DFT results

A sheet of ScGe2SbSe5 (+3% biaxial strain in its plane) was studied in DFT-HSE06 (remark: doubtful), where its valence band maximum below the vacuum level equals 5.46 eV.

A sheet of MoSSe (+1.2% biaxial strain in its plane) was studied in DFT-PBEsol, where its valence band maximum below the vacuum level equals 5.65 eV.

A sheet of Sn4S5Se3 (+1% uniaxial strain in its plane, at right angles to a shortest lattice vector) was studied in SCAN (remark: doubtful), where its valence band maximum below the vacuum level equals 6.39 eV.

A nanosheet of ordered ZrSe1.5S0.5 was studied in DFT (LDA), where its valence band maximum below the vacuum level equals 5.80 eV.